First-principles data

At the optB86b-vdW on r2SCAN geometries level, Cr diffusion by exchange with a vacancy in palladium silicide (Pd$_2$Si) [P-62m, no. 189] (on Pd's site, paired with a vacancy of Pd) (remark: the same calculation in r2SCAN missed its lab check) shows an activation energy of diffusion at a fixed vacancy concentration of 1.11 eV.
At the rev-vdW-DF2 level, the band of the symmetric N-C stretch of CH3 bonded to N (mixed with the rock of CH3 bonded to N; Si-N stretch of N bonded to two C and Si; one mode per cell) at the reacting site after the step SiMe3(NMe2) → SiMe3* + NMe2* on bare α-quartz SiO2(0001), closed by siloxane bridges (1.4 nm² cell) (remark: the product may have lower forms) shows a mean length of the stretching bonds of 1.460 Å.